Q: What does HSE06 give for ordered Hg0.75Mg0.25S (Amm2, no. 38)?
A: The calculated bandgap is 1.2 eV.

Q: What does HSE03 give for AlCuOSe (P4/nmm, no. 129) (at a pressure of 0.5 GPa)?
A: The calculated bandgap is 0.0 eV.

Q: What does LDA give for GaHgSe2 (I4/mcm, no. 140)?
A: The calculated bandgap is 0.0 eV.

Task: estimate the mBEEF result for NaPoRb (P4/nmm, no. 129).
Answer: calculated bandgap 2.0 eV

Task: estimate the HSE06 result for PbHg3S2Se2 (Pmm2) (Aem2 order).
Answer: calculated bandgap 1.3 eV

Task: estimate the r2SCAN result for As3BIn4Sb2 (R3m, no. 160) (biaxial ε∥ = +1.5%, (11-20) plane).
Answer: calculated bandgap 0.0 eV

Task: estimate the PBEsol result for Pd2CoSn4 (C2/m) (-3% biaxial strain in the (001) plane).
Answer: calculated bandgap 0.0 eV

Q: What does r2SCAN give for ordered TaW0.2Mo0.8 (P4/mmm, no. 123)?
A: The calculated bandgap is 0.0 eV.